Computed values

gaseous AlMe2(SiMe3)⁺, doublet, cation of: dimethyl(trimethylsilyl)aluminium by ωB97X-D3(BJ) → distance from central Al to ligand C 1.926 angstrom, distance between the aluminum and silicon atoms 2.683 angstrom, angle subtended at Al by two C atoms 144 deg, bond angle ∠(C–Al–Si) 108 deg
process e⁻ + RuH(PF3)2 → RuH(PF3) + PF3⁻ (dissociative attachment, gas phase) by B2GP-PLYP-D3(BJ)//ωB97X-D3(BJ) (remark: not checked against measurements) → 0 K thermochemical limit for the reaction 2.14 eV
trigonal LaGeI (P-3m1), r2SCAN-relaxed structure by r2SCAN (remark: without dispersion, so weakly bound layers or chains may lie too far apart) → ⟨v_F⟩ 5.35 ×10⁵ m/s
reaction Ru(PhEt)(chd)* → Ru(cyclo[C(CHCH3)CHCHCHCHCH])(chd)* + H* on Ru(10-11), PhEt: ethylbenzene, chd: 1,3-cyclohexadiene by optB88-vdW//rev-vdW-DF2 (remark: the same calculation in rev-vdW-DF2 missed its lab check) → forward activation barrier from the adsorbed reactant 0.60 eV, apparent activation barrier, referenced to the gas-phase reactant -1.51 eV
LaB2C2 (P4/mbm), r2SCAN structure by HSE06 → ρ₀λ product along a (constant mean free path approximation) 14.5 ×10⁻¹⁶ Ω m², ρ₀λ product along c (constant mean free path approximation) 24.8 ×10⁻¹⁶ Ω m², ρλ product (constant mean free path, from the direction-averaged conductivity) 16.9 ×10⁻¹⁶ Ω m²
gas-phase ion-pair formation e⁻ + SiH3(dmp) → SiH2(dmp)⁺ + H⁻ + e⁻, dmp: 3-dimethylaminopropyl by B2GP-PLYP-D3(BJ)//ωB97X-D3(BJ) (remark: not checked against measurements) → 0 K thermochemical limit for the reaction 7.34 eV
Nb–Sn pair (neutral atoms, isolated), lowest electronic state found, head-on collision, vs. center-of-mass energy by scalar-relativistic LDA (remark: not checked against measurements) → minimum interatomic separation R_min in a collision at 1 eV 1.964 angstrom, minimum interatomic separation R_min in a collision at 3 eV 1.887 angstrom, minimum interatomic separation R_min in a collision at 10 eV 1.716 angstrom, minimum interatomic separation R_min in a collision at 30 eV 1.488 angstrom, minimum interatomic separation R_min in a collision at 100 eV 1.203 angstrom, minimum interatomic separation R_min in a collision at 300 eV 0.940 angstrom
dissociation of gaseous MoCl(CO)2 into MoCl(CO) and CO by CCSD(T)//ωB97X-D3(BJ) (remark: not checked against measurements; a ground state's spin is unsure) → BDE(0 K) 1.22 eV
solid Ga(PMe3)H3, crystalline molecular solid, P21/m symmetry, primitive-cell Z = 2 by rev-vdW-DF2 (remark: this method missed its lab check on differences between like compounds; melting and decomposition are ignored; this method overstates metal-organics' vapor pressures, on average over tenfold; this functional's sublimation energies depend on the pseudopotentials) → log10 VP (Pa, -25 °C) -0.7, log10 VP (Pa, 25 °C) 2.0, log10 VP (Pa, 75 °C) 3.8, sublimation temperature at 1 Torr vapor pressure 302 K
reaction OsO2F(g) + e⁻ → OsO2⁺(g) + F⁻(g) + e⁻ by CCSD(T)//ωB97X-D3(BJ) (remark: not checked against measurements; some of this molecule's thresholds have a large triples correction) → 0 K thermochemical limit for the reaction 11.48 eV
a-InGaZnO4 model prepared by cooling at 3 K/ps, O atom (bonded to 1 In and 3 Ga; 2.55 Å from the defect) at an O vacancy holding two H (charge 0; as two H on metals; the missing O was bonded to 3 In and 1 Zn; nearest metals Zn at 1.9 Å, In at 2.2 Å, In at 2.2 Å, In at 2.3 Å and Ga at 3.1 Å) by LAK on r²SCAN geometries (remark: such values missed their lab check; a learned potential made the glass) → oxygen-17 quadrupolar coupling C_Q 2.36 MHz
orthorhombic RuHfSi (Ima2), unit cell chosen so that c < a < b by r2SCAN → cell length a 7.334 angstrom, cell length b 11.440 angstrom, lattice constant c 6.640 angstrom
N2O/anatase-TiO2(101), clean surface, molecular adsorption, coverage 0.86 nm⁻² by rev-vdW-DF2//r²SCAN+rVV10 → electronic adsorption energy ΔE_ads, exothermic negative -0.40 eV
hexagonal LaI (P63/mmc), r2SCAN-relaxed structure by PBEsol (remark: the structure isn't fully relaxed; without dispersion, so weakly bound layers or chains may lie too far apart) → Sharvin conductance per unit area through the (0001) plane 0.147 ×10¹⁵ S/m², Sharvin conductance per unit area through the (10-10) plane 0.272 ×10¹⁵ S/m², Sharvin conductance per unit area through the (11-20) plane 0.278 ×10¹⁵ S/m², Sharvin conductance per unit area through the (10-11) plane 0.263 ×10¹⁵ S/m²
α-quartz SiO2 (P3221), Al on Si's site next to As on Si's site, charge +1, spin 1/2, about C1 symmetry, nucleus: O with 1 Si at 1.61 Å and 1 Al at 1.70 Å, 2.72 Å from the atom with the most spin by r²SCAN on HSE06 geometries (remark: HSE06, which gave the structure, may spread the hole too far; in a test radical the isotropic part was over 25% off the all-electron value) → ¹⁷O Fermi contact term -19.5 MHz, A_dip(¹⁷O) (A∥ = A_iso + 2A_dip) -22.5 MHz
cubic In2O3, carbon–carbon defect pair (C_O–C_O), most favourable atomic arrangement for each defect charge by HSE06 (remark: not checked against measurements) → relaxation volume in charge state +2 with the Fermi level at the valence band maximum 10.7 Å³, relaxation volume of the defect with charge +2, electron chemical potential at the CBM 22.6 Å³, biaxial strain coefficient of the defect formation energy ((001) plane, tensile positive), lowest value over all orientations, charge state +2, Fermi energy at the valence-band edge -206 meV/%, largest (most positive) strain derivative of the formation energy among defect orientations, (001) biaxial tension, charge state +2, Fermi level at the valence band maximum -13 meV/%, strain sensitivity of the defect formation energy under [110] uniaxial tensile stress, signed minimum over orientations (q = +2, Fermi level at VBM) -70 meV/%, maximum strain derivative of the defect formation energy over orientations, uniaxial tension along [110], charge state +2, Fermi level at the VBM 32 meV/%
Mo(110) surface with a 1/2 ML (2×1) oxygen overlayer in threefold sites, Ga atom (bonded to 3 C, and to O of the surface) of intact adsorbed GaEt3, adsorbed at an areal density of 0.89/nm² by PBEsol ΔSCF on r²SCAN+rVV10 geometries (remark: not checked against measurements; at best metastable, as a reacted form is lower) → core-level Ga 2p3/2 binding-energy shift (relative to Ga bonded to 3 C in gaseous GaEt3, after adding the adsorbate-free surface's work function) -1.81 eV
c-BN, zinc incorporated on the boron sublattice, 1 × 10^20 defects per cm^3, each with charge +1 and 2 unpaired electrons, no phonon scattering by free carriers by HSE06 (partly with r²SCAN force constants) + T-matrix and Boltzmann transport (remark: the same calculation in r2SCAN missed its lab check on dopants that give free carriers; the defect's scattering is probably a little low; leaves out scattering by the defect's spin or reorientation; rough, as its spin state depends on the k-points) → ⟨τ_ph-def⁻¹⟩ at 3 THz (IFC perturbation only) 0.37 ns⁻¹, ⟨τ_ph-def⁻¹⟩ at 4 THz (IFC perturbation only) 1.2 ns⁻¹, ⟨τ_ph-def⁻¹⟩ at 6 THz (IFC perturbation only) 7.7 ns⁻¹, ⟨τ_ph-def⁻¹⟩ at 8 THz (IFC perturbation only) 32 ns⁻¹, ⟨τ_ph-def⁻¹⟩ at 12 THz (IFC perturbation only) 220 ns⁻¹, ⟨τ_ph-def⁻¹⟩ at 16 THz (IFC perturbation only) 150 ns⁻¹
zinc-blende CdS (F-43m), arsenic incorporated on the sulfur sublattice by DD-RSH-CAM → d_min(As–S), q = +5 2.24 angstrom, off-centre displacement of the As atom at charge +5 2.24 angstrom, d_min(As–S), q = +3 2.27 angstrom, off-centre displacement of the As atom at charge +3 1.69 angstrom, d_min(As–S), q = +1 2.33 angstrom, off-centre displacement of the As atom at charge +1 0.71 angstrom
ZnO, arsenic incorporated on the zinc sublattice, charge state +1 by PBEsol (remark: rough, as an atom is too loosely held to be harmonic; rough, as it relaxed to another structure than r2SCAN's; that move may be an artifact of one k-point) → As–O bond-stretching force constant (2 nearest O neighbours) 9.2 eV/Å², As–O stretching force constant for the 3rd nearest O atom 7.5 eV/Å², spring constant along the line from arsenic to the 4th closest oxygen atom 0.5 eV/Å²
the aqueous conversion of [RuF2(H2O)4]²⁺ (octahedral, triplet) to [RuF2(H2O)4]²⁺ (octahedral, singlet) by PBE0-D3(BJ)/SMD//B3LYP-D4 with no outer waters (remark: not checked against measurements) → standard ΔG at 25 °C 104.4 kJ mol⁻¹
amorphous Ga-Zn-O with Ga:Zn = 5:1, Ga atom (with a share of the trapped electrons; neighbours O at 1.92, 1.92 and 1.93 Å; H at 2.15 Å; nearest metal Ga at 2.44 Å; 1.54 Å from the defect) at an O vacancy holding one H (charge -1; as H on metal; the missing O was bonded to 3 Ga; nearest metals Ga at 1.5 Å, Ga at 1.7 Å, Ga at 1.9 Å, Ga at 3.3 Å and Ga at 3.5 Å) by LAK on r²SCAN geometries (remark: such values missed their lab check; a learned potential made the glass; metals trap two of the electrons, and in HSE06 such forms are almost never as stable as charge +1) → NQCC C_Q for Ga-71 -31.8 MHz, asymmetry parameter of the nuclear quadrupole interaction 0.08
MgO, phosphorus in an interstitial position by G₀W₀@r²SCAN + r²SCAN relaxation energies (remark: a lower state may be missing; the guest may have taken a host atom's site; the host's gap may be too narrow; not converged with the cell's size; not checked against measurements) → (−/3−) thermodynamic transition level above the valence band edge 6.83 eV
cubic CoSi2 (Fm-3m), interstitial cobalt by r²SCAN + transition-state theory with r²SCAN vibrations (remark: this method missed its lab check on diffusion in compounds; the vibrations may not be converged with the k-points) → log10 of the defect diffusion coefficient in cm²/s at 300 °C -25.0
L12 Al3Sc(111) / 2 atomic planes of rock-salt TiN(001) / L12 Al3Sc(111) junction, bottom/middle/top, coincidence cell of 3:10:3 surface cells, strained by ≤ 2.3%, parallel close-packed rows, top and bottom leads aligned by r2SCAN (remark: an idealized interface) → layer spacing where TiN meets the upper Al3Sc slab 2.58 angstrom, shortest interfacial N-Al distance, TiN to top Al3Sc 2.12 angstrom, shortest interfacial N-Sc distance, TiN to top Al3Sc 2.38 angstrom, shortest interfacial Ti-Al distance, TiN to top Al3Sc 2.78 angstrom, shortest interfacial Ti-Sc distance, TiN to top Al3Sc 3.04 angstrom
gaseous Cr(CO)6 by PBE0-D3(BJ) → dipole moment μ 0.00 D, HOMO energy level -7.42 eV, calculated HOMO/LUMO gap, ΔE_H-L 6.05 eV, zero-point energy (ZPE) 136.6 kJ mol⁻¹, standard molar entropy S°_m(298 K) 455 J/(mol K), strongest infrared absorption peak, harmonic wavenumber 2100 cm^-1
wurtzite AlN with Mg on 16.7% of the cation sites and Hf on 16.7% of the cation sites, (0001) film at +2% biaxial strain, one quasi-random Al32Mg8Hf8N48 cell by r²SCAN+rVV10 (remark: the same calculation in HSE06 missed its lab check) → calculated band gap E_g (counting any defect levels) 2.49 eV
reaction Ni(acac)2(g) + 2 SiH3Cl(g) → NiSi2(s) + 2 CH3C(O)CHCCH2(g) + H2(g) + 2 HCl(g) + 2 H2O(g), acac: acetylacetonate by RPBE//rev-vdW-DF2 (remark: this method missed its lab check, putting depositions too far uphill) → reaction energy without zero-point or thermal corrections 3.07 eV, free energy of reaction, ΔG_r, at 200 °C and a partial pressure of 1 bar for each gas -0.08 eV, free energy of reaction, ΔG_r, at 300 °C and a partial pressure of 1 bar for each gas -0.70 eV, free energy of reaction, ΔG_r, at 400 °C and a partial pressure of 1 bar for each gas -1.32 eV
cubic AlRh (Pm-3m), H_i diffusion, at the highest-energy saddle point for 3D diffusion, H coordinated by 3 Rh and 2 Al by r2SCAN → closest H-Rh contact 1.66 angstrom, closest H-Al contact 1.76 angstrom, shortest distance from H to any Al site of the undistorted host lattice 1.57 angstrom, H hop length 2.11 angstrom
adsorbate-free AlN(10-10), etch step CHF3(g) → CF2 (near the surface, with no covalent bond to it) + F (on 1 Al) + H (on 1 N) (CHF3 breaking its C-F bond), cell area 0.93 nm² by HSE06-D3(BJ)//r²SCAN+rVV10 (remark: not checked against measurements) → activation energy E_a with respect to the adsorbed reactant state 0.48 eV, relative TS energy (separated reactants = 0) -0.21 eV, reverse activation energy 0.97 eV
gas-phase reaction V(vinyl)Cl3 → VCl3 + vinyl by CCSD(T)//PBE0-D3(BJ) (remark: not checked against measurements; the program warned about an electronic state) → bond dissociation enthalpy (BDE) at 298 K 232.8 kJ mol⁻¹
clean W(110), reaction HfCp(OMe)3 → C8H13HfO3* + H* (by C-H scission; HfCp(OMe)3 = (cyclopentadienyl)trimethoxohafnium) at a full inhibitor layer of butanethiol (bound by BuSH → C4H9* + S* + ½ H2; 2.7 per nm²), surface cell area 1.48 nm² by r²SCAN+rVV10 → Bader partial charge on the reacting W atom in the transition-state structure 0.34 e, Bader partial charge on the reacting C atom in the transition-state structure 0.41 e, Bader partial charge on the reacting H atom in the transition-state structure -0.20 e